Simulation summary

Formula; System; Theory; N-H bond length of the most positive H [Å]; Zero-point energy [kJ/mol]; Coordination number of Au
triply charged cation [Au(C2H8N2)2]³⁺ in water; "square planar, singlet, ligand bound by 4 amine N; ligand, in any protonation state: ethylenediamine"; B3LYP-D4/C-PCM with no outer waters; 1.028; 616.4; 4